[DD-PBE0 on HSE06 geometries] wurtzite GaN (P63mc), Ca on Ga's site next to In on Ga's site, charge 0, spin 1/2, about C1 symmetry, nucleus: Ga with 4 N at 1.93 to 1.96 Å, 1.96 Å from the atom with the most spin (remark: the isotropic part lacks core polarization): isotropic hyperfine parameter a(⁶⁹Ga) = -90.6 MHz, dipolar hyperfine coupling T(⁶⁹Ga) (A∥ = A_iso + 2T) = 1.66 MHz